DFT results

trigonal Sn2PtS6 (tin platinum sulfide) (space group P-3m1, #164) by r2SCAN+D3(BJ) -> electron band mass 0.45 mₑ